{"compound": "gas-phase dissociation IrCp(CO)(NH3) → IrCp(NH3) + CO", "method": "ωB97M-V//ωB97X-D3(BJ)", "remark": "not checked against measurements; far from the other functionals", "bond dissociation energy at 0 K [eV]": 2.69}
{"compound": "gas-phase dissociation GaMeI → GaMe + I", "method": "CCSD(T)//ωB97X-D3(BJ)", "remark": "not checked against measurements", "bond dissociation energy at 0 K [eV]": 1.61}
{"compound": "gas-phase dissociation InMe2(OPh) → InMe2 + OPh", "method": "ωB97M-V//ωB97X-D3(BJ)", "remark": "not checked against measurements", "bond dissociation energy at 0 K [eV]": 2.88}
{"compound": "the gas-phase dissociation Ta(SiH3)Cl4 → TaCl4 + SiH3", "method": "ωB97M-V//ωB97X-D3(BJ)", "remark": "not checked against measurements", "bond dissociation energy at 0 K [eV]": 1.85}